Calculated properties

Br2 Pb3 S2 (No. 12)
functional: optB86b-vdW
volume per atom: 31.6 Å3/atom